Computed values

A neutral Li interstitial in ScAuO3 (space group Cmmm) (30-atom cell) was studied in GGA-PBEsol (remark: doubtful), where its calculated maximum bandgap in the neighbourhood of the Fermi energy equals 0.659 eV.
An In_i× center in rhombohedral yttrium indium selenide YInSe3 (space group #148) (30-atom cell) was studied in DFT-LDA, where its calculated maximum bandgap in the neighbourhood of the Fermi energy equals 0.518 eV and its calculated occupied-unoccupied gap equals 0.000 eV.
Within HSE, a V_F× center (site 3 of 3) in triclinic cesium copper fluoride Cs3CuF6 (space group #2) (30-atom cell) (remark: doubtful) is found to have a calculated maximum bandgap in the neighbourhood of the Fermi energy of 2.439 eV.
Within HSE06+D3(BJ), a Se_S× center in monoclinic ordered GaSe0.75S0.25 (space group #12) (32-atom cell) is found to have a calculated maximum bandgap in the neighbourhood of the Fermi energy of 1.988 eV and a calculated occupied-unoccupied gap of 1.988 eV.
Within AM05, a V_Rb× center in orthorhombic rubidium tin antimonide Rb2SnSb2 (space group #72) (30-atom cell) is found to have a calculated maximum bandgap in the neighbourhood of the Fermi energy of 0.637 eV and a calculated occupied-unoccupied gap of 0.000 eV.
Within DFT-LDA, a Bi_Cd center (site 1 of 2) in orthorhombic ordered Mg0.25Cd0.75Te (space group #38) (16.7% Bi) is found to have a calculated maximum bandgap in the neighbourhood of the Fermi energy of 0.393 eV and a calculated occupied-unoccupied gap of 0.000 eV.
Within DD-RSH-CAM, tetragonal KAgF4 (potassium tetrafluoroargentate) (space group #140) is found to have a calculated maximum bandgap in the neighbourhood of the Fermi energy of 8.258 eV and a calculated occupied-unoccupied gap of 8.258 eV.
Within HSE, a S_N center in tetragonal Ga2MgGeN4 (space group #121) (1 in 20) is found to have a calculated maximum bandgap in the neighbourhood of the Fermi energy of 3.105 eV and a calculated occupied-unoccupied gap of 0.000 eV.
monoclinic ordered ZnSnP1.5Sb0.5 (space group #5) was studied in N12, where its calculated maximum bandgap in the neighbourhood of the Fermi energy equals 0.436 eV and its calculated occupied-unoccupied gap equals 0.436 eV.
Within HISS+SOC, a potassium-on-rubidium substitution (5-fold site) in Rb$_2$SiS$_3$ (space group #12) (1 in 12) is found to have a calculated maximum bandgap in the neighbourhood of the Fermi energy of 4.431 eV and a calculated occupied-unoccupied gap of 4.431 eV.
Within HSE, a Te_S center (site 1 of 8) in monoclinic ordered Cd0.75Zn0.25S (space group #6) (6.25% Te) is found to have a calculated maximum bandgap in the neighbourhood of the Fermi energy of 1.907 eV and a calculated occupied-unoccupied gap of 1.907 eV.
Within HSE, Au substituting for Ag in Ag3TaSSe3 (space group R3m) (1 in 12) is found to have a calculated maximum bandgap in the neighbourhood of the Fermi energy of 2.294 eV and a calculated occupied-unoccupied gap of 2.294 eV.